Ag$_2$BeS$_4$Sn(100) [I$\bar{4}$, No. 82], 8.4 Å thick film
functional: PBEsol
conduction band minimum below the vacuum level: 4.0 eV